Computed values

1. Ir(111) surface with a 1/4 ML (2×2) oxygen overlayer in fcc hollow sites, surface Ir atom (bonded to 9 Ir, and to Se of the adsorbate; 1.2 Å below the adsorbate-free surface's top heavy atom) beside intact adsorbed H2Se, 0.98 nm⁻² coverage: r²SCAN on r²SCAN+rVV10 geometries ground-state Bader charge of Ir -0.06 e, final-state Bader charge of Ir, including the core-hole charge -0.21 e